Simulation summary

Formula & Space group & System & Theory & Remark & Result \\
\hline
cubic Co & Fm-3m, cubic & S–vacancy complex, ferromagnetic, S next to 12 Co, including the vacancy's formation, S taken from S2 gas & PBEsol on rescaled RPBE geometries & not checked against measurements; it has a very soft mode at the vacancy, so its vibrations are rough & ZPE-corrected solution energy (ZPE from RPBE) -0.61 eV \\
GaN(0001), with OH on three in four of the top Ga atoms and H2O on the rest, after replacing 5.7 OH per nm² by Cl & - & removal of one surface atom as GaCl3(g), 1.05 nm² cell & rev-vdW-DF2//r2SCAN+rVV10 & not checked against measurements; a rebuilt layer, which a real surface needn't reach; an upper bound; the polar slab has an unscreened field; the starting surface has a lower form & ΔE_rem (minimum over sites found, any ligands supplied by the surface) 5.30 eV \\